| crystal | space group | theory | calculated smallest direct gap [eV] |
|---|---|---|---|
| SiGe | P3m1 | GW (G₀W₀@PBE) | 1.427 |